Simulation summary

## pristine (10-10)-oriented slab of wurtzite-phase ZnO, surface Zn atom (bonded to 3 O, and to Cl of the adsorbate; 0.1 Å below the adsorbate-free surface's top heavy atom; one of 2 alike) beside intact adsorbed HfCl4, at a coverage of 0.75/nm²
r²SCAN ΔSCF on r²SCAN+rVV10 geometries results
remark: its lab check passed, but had no case like this
E<sub>B</sub>(Zn 2p3/2) − E<sub>B</sub>(substrate Zn 2p3/2): 1.00 eV
Zn 2p3/2 XPS shift due to initial-state effects, measured from the substrate's own peak: 0.97 eV
Zn 2p3/2 XPS shift due to final-state effects, measured from the substrate's own peak: 0.03 eV